At the DFT-PBE level, hexagonal scandium iridium boride (ScIr3B2) [P6/mmm, no. 191] shows a magnetization M of 0.00 μB per atom.

According to DFT (r2SCAN), trigonal europium magnesium arsenide (EuMg2As2) [P-3m1, no. 164] has a ρ of 4.80 g cm⁻³, an E_compound − E_competing phases of -131 meV atom⁻¹, a cohesive energy per atom of 3.42 eV per atom and a N(EF) of 0.09 per eV per atom.

At the DFT (r2SCAN) level, hexagonal terbium platinum arsenide (TbPtAs) [P63mc, no. 186] (remark: 4f moments left out) shows a magnetization M of 0.00 μB per atom.

According to DFT-PBE, tetragonal Li3Bi (trilithium bismuthide) [I4/m, no. 87] has an average volume per atom of 23.6 Å3/atom.